DFT results

the transition state of the gas-phase reaction HN(CH3)2 + SiCl(OSiH3)3 → HCl + Si(OSiH3)3(N(CH3)2) (singlet path, step 1 of 2; second reactant: a molecular model of a chloride; surface modeled: silica) was studied in ωB97X-D3(BJ), where its magnitude of the imaginary frequency equals 56 cm-1 and its total Hirshfeld charge on the first reactant's atoms equals 0.38 e.

Within ωB97X-D3(BJ), the TS of the ligand exchange HfI4(g) + SiH2Cl2(g) → HfClI3(g) + SiH2ClI(g) (S = 0 pathway) is found to have a magnitude of the imaginary frequency of 128 cm-1 and a total Hirshfeld charge on the first reactant's atoms of 0.03 e.

Within ωB97X-D3(BJ), the transition state of the gas-phase reaction HfCpCl3 + SiH(OSiH3)3 → Hf(Si(OSiH3)3)Cl3 + CpH (singlet path; second reactant: a molecular model of a hydride; surface modeled: silica) (remark: another of the model's groups binds in the highest saddle, which may lie too low) is found to have a magnitude of the imaginary frequency of 69 cm-1, a Hf-Si distance (additional bond between the two reactants) of 3.35 Å, a Hf-Si Mayer bond order (additional bond between the two reactants) of 0.19, a Hf-H distance (additional bond between the two reactants) of 2.16 Å, a Hf-H Mayer bond order (additional bond between the two reactants) of 0.24 and a total Hirshfeld charge on the first reactant's atoms of 0.17 e.

Within ωB97X-D3(BJ), the TS of the ligand exchange BCl3(g) + BH3(g) → BHCl2(g) + BH2Cl(g) (singlet pathway, elementary step 2 of 2) is found to have a magnitude of the imaginary frequency of 165 cm-1, a B-B distance (additional bond between the two reactants) of 2.40 Å, a B-B Mayer bond order (additional bond between the two reactants) of 0.14 and a total Hirshfeld charge on the first reactant's atoms of 0.03 e.

the transition state of the gas-phase reaction Hf(CH3O)3Cp + cyclo[CH2SiH2CH2SiH2] → Hf(CH2SiH2CH2SiH2OCH3)(CH3O)2Cp (singlet path; second reactant: a molecular model of a carbosilane ring of two Si; surface modeled: a low-k organosilicate) was studied in ωB97X-D3(BJ), where its magnitude of the imaginary frequency equals 76 cm-1 and its total Hirshfeld charge on the first reactant's atoms equals 0.15 e.

the transition state of the gas-phase oxidative addition Rh(C2H4)2(acac) + NH3 → RhH(C2H4)2(acac)(NH2) (singlet path; acac: acetylacetonate) was studied in ωB97X-D3(BJ), where its magnitude of the imaginary frequency equals 1157 cm-1 and its total Hirshfeld charge on the first reactant's atoms equals 0.12 e.

the transition state of the gas-phase reaction HN(CH3)2 + Si(NH2)(OSiH3)3 → NH3 + Si(OSiH3)3(N(CH3)2) (singlet path; second reactant: a molecular model of an amino group on oxide; surface modeled: silicon oxynitride) was studied in ωB97X-D3(BJ), where its magnitude of the imaginary frequency equals 1386 cm-1 and its total Hirshfeld charge on the first reactant's atoms equals 0.21 e.

Within ωB97X-D3(BJ), the transition state of the gas-phase ligand exchange RhCl(PF3)2 + Zn(C2H5)2 → Rh(C2H5)(PF3)2 + Zn(C2H5)Cl (singlet path) is found to have a magnitude of the imaginary frequency of 36 cm-1, a Rh-C distance (additional bond between the two reactants) of 2.53 Å, a Rh-C Mayer bond order (additional bond between the two reactants) of 0.24, a Rh-H distance (additional bond between the two reactants) of 1.96 Å, a Rh-H Mayer bond order (additional bond between the two reactants) of 0.17 and a total Hirshfeld charge on the first reactant's atoms of 0.07 e.

the TS of the ligand exchange TaF5(g) + Al(CH3)3(g) → Ta(CH3)F4(g) + Al(CH3)2F(g) (singlet pathway, elementary step 2 of 2) was studied in ωB97X-D3(BJ), where its magnitude of the imaginary frequency equals 100 cm-1 and its total Hirshfeld charge on the first reactant's atoms equals -0.17 e.

the transition state for formation of Zr(SiCl3)Cl3 and HCl from ZrCl4 and SiHCl3 by homogeneous vapor-phase silylation (S = 0 pathway) was studied in ωB97X-D3(BJ), where its magnitude of the imaginary frequency equals 432 cm-1, its Zr-Cl distance (additional bond between the two reactants) equals 2.77 Å, its Zr-Cl Mayer bond order (additional bond between the two reactants) equals 0.35 and its total Hirshfeld charge on the first reactant's atoms equals -0.07 e.

Within ωB97X-D3(BJ), the transition state of the gas-phase oxygen transfer CuCl + N2O → CuOCl + N2 (step 2 of the 2-step triplet mechanism) is found to have a magnitude of the imaginary frequency of 537 cm-1, a total Hirshfeld charge on the first reactant's atoms of 0.33 e and a net spin population on the first reactant's atoms of 0.86.

the TS of the ligand exchange Al(C2H5)3(g) + Si2H6(g) → AlH(C2H5)2(g) + CH3CH2SiH2SiH3(g) (S = 0 pathway) was studied in ωB97X-D3(BJ), where its magnitude of the imaginary frequency equals 317 cm-1, its Al-Si distance (additional bond between the two reactants) equals 2.59 Å, its Al-Si Mayer bond order (additional bond between the two reactants) equals 0.28 and its total Hirshfeld charge on the first reactant's atoms equals 0.06 e.